Calculated properties

Si10TaV2W2 [#139] by DFT (r2SCAN) => principal EFG component Vzz at the Ta site 1.89 ×10²¹ V/m², asymmetry parameter of the electric field gradient at Ta 0.00, absolute value of eQV_zz/h at the tantalum nucleus 145 MHz, Ta NQR frequency ν_NQR (highest line) 31.1 MHz, principal EFG component Vzz at the V site -3.10 ×10²¹ V/m², asymmetry parameter of the electric field gradient at V 0.00
Cu2Hf4In5 [#10] by DFT (r2SCAN) => Hf-5d N(EF) per eV per Hf atom 0.99, Cu-3d N(EF) per eV per Cu atom 0.20, In-5s N(EF) per eV per In atom 0.032, In-5p N(EF) per eV per In atom 0.22
In5La2Pt4 [#69] by DFT (r2SCAN) => number of electrons in occupied 5d states per La atom 2.0, centroid of the occupied La 5d PDOS (EF = 0) -2.34 eV, number of electrons in occupied 4f states per La atom 0.2, centroid of the occupied La 4f PDOS (EF = 0) -1.80 eV, number of electrons in occupied 5d states per Pt atom 9.0, centroid of the occupied Pt 5d PDOS (EF = 0) -3.09 eV
CaGa2Zn3 [#12] by DFT (r2SCAN) => DOS(EF) 0.28 per eV per atom
AcBiOSe2 [#129] by r2SCAN+rVV10 => number of electrons in occupied 5f states per Ac atom 0.4, Ac 5f-band center vs. VBM (occupied states) -1.63 eV, number of electrons in occupied 2p states per O atom 4.6, O 2p-band center vs. VBM (occupied states) -1.85 eV, number of electrons in occupied 4p states per Se atom 4.5, Se 4p-band center vs. VBM (occupied states) -1.66 eV
ClMn3Na2O14P4Rb [#15] by r2SCAN+U => me* (6° from [100]) 0.48 m₀, effective electron mass in the b direction 0.49 m₀, electron effective mass in a direction tilted 6 degrees from the perpendicular to the ab plane 0.50 m₀
Ba4O12Ta2W [#160] by DFT (r2SCAN) => band-gap shift per unit pressure 6.8 meV/GPa, calculated change in band gap per unit volumetric strain -0.81 eV, calculated volume deformation potential of the minimum direct band gap -0.81 eV, bulk modulus under hydrostatic loading 119 GPa
AgLiTe4Y2 [#10] by r2SCAN+rVV10 => ΔHf -1.27 eV/atom
AgBiF5Rb [#15] by DFT (r2SCAN) => formation energy relative to the convex hull 92 meV per atom, atomisation energy per atom 3.57 eV/atom, mass density 5.21 g/cm³, formation energy with SOC -2.204 eV/atom
Ge2Sb2Y5 [#64] by r2SCAN+rVV10 => real relative permittivity (n² − k²) at 633 nm 7.1, imaginary permittivity ε″ at 633 nm 16
Y3RhPd [P-1] by DFT (r2SCAN) => plasma energy 2.77 eV, rms band velocity at the Fermi level 3.16 ×10⁵ m/s, resistivity–mean free path product (ρλ) 21.6 ×10⁻¹⁶ Ω m², minimum plasma frequency 2.26 eV, max. plasma freq. 3.27 eV, product of resistivity and electron mean free path along the most favourable axis 16.4 ×10⁻¹⁶ Ω m²
ordered Nb2In0.5Ga0.5B [#187] by DFT (r2SCAN) => principal EFG component Vzz at the In site -20.6 ×10²¹ V/m², asymmetry parameter of the electric field gradient at In 0.00, absolute value of eQV_zz/h at the indium nucleus 385 MHz, In NQR frequency ν_NQR (highest line) 64.2 MHz, principal EFG component Vzz at the Ga site -13.8 ×10²¹ V/m², asymmetry parameter of the electric field gradient at Ga 0.00
AlAuS2 [#49] by hybrid DFT (HSE06) => calculated smallest direct gap 2.54 eV, calculated Eg^SOC 1.88 eV, calculated SOC-corrected minimum direct gap 2.33 eV
cubic Laves phase LaNi2 by DFT (r2SCAN) => reflectance at a wavelength of 450 nm 60 %, reflectance at a wavelength of 550 nm 55 %, reflectance at a wavelength of 633 nm 54 %, reflectance at a wavelength of 650 nm 53 %
BiOS2Y [#129] by r2SCAN+rVV10 => in-plane (ab) hole effective mass 0.11 m₀, hole effective mass along c 26 m₀
Sc4Pt2CuAu [R-3m] by DFT (r2SCAN) => imaginary part of the interband dielectric function at 0.5 eV 104, imaginary part of the interband dielectric function at 0.75 eV 35, imaginary part of the interband dielectric function at 1 eV 16, imaginary part of the interband dielectric function at 1.25 eV 9.1, imaginary part of the interband dielectric function at 1.5 eV 6.4, imaginary part of the interband dielectric function at 2 eV 5.2
InLa3Zn2 [#123] by DFT (r2SCAN) (remark: metallic, and in good metals electrons carry most of the heat) => Pugh ratio (K/G) 2.08, longitudinal speed of sound 3.51 km s⁻¹, transverse elastic wave velocity vt 1.90 km s⁻¹, average sound velocity 2.12 km s⁻¹, θD 208 K, minimum lattice thermal conductivity κ_min 0.44 W m-1 K-1
Na2O7Sb4 [#15] by r2SCAN shifted to the HSE06 gap => RI at 589 nm (almost normal to the bc plane) 1.94, 589 nm refractive index for polarization 7° off the c-axis 2.03, n (E ∥ b, λ = 589 nm) 2.04
Ga4La3Ru4 [#217] by DFT (r2SCAN) => shear modulus μ 39.1 GPa, Young's modulus of elasticity 105 GPa, Poisson ratio 0.34, mass density 8.01 g/cm³, bulk modulus under hydrostatic loading 110 GPa, universal elastic anisotropy index 0.12
Sr2Pd3CuSi2 [P3m1] by DFT (r2SCAN) => bulk resistivity times mean free path along the axis where the product is largest 137 ×10⁻¹⁶ Ω m²
MoNa3O8Y3 [#12] by hybrid DFT (HSE06) => largest absolute integrated magnetization in any Mo atomic sphere 1.12 μB
C2Ni3Ta6V3 [#44] by DFT (r2SCAN) => plasma energy 1.31 eV, rms band velocity at the Fermi level 1.08 ×10⁵ m/s, resistivity–mean free path product (ρλ) 33.9 ×10⁻¹⁶ Ω m², minimum plasma frequency 1.14 eV, max. plasma freq. 1.42 eV, product of resistivity and electron mean free path along the most favourable axis 28.6 ×10⁻¹⁶ Ω m²
CeCrO6Pb2 [#14] by r2SCAN+U => Weiss constant θ 7.0 K
C18H15NO3 [#2] by r2SCAN+rVV10 => atomic volume 9.2 A^3/atom